Formula & Symmetry & Method & Remark & Birefringence Δn (n$_e$ − n$_o$) \\
\hline
Mg$_2$ZnO$_3$ & No. 187 & PBE & doubtful & 0.032 \\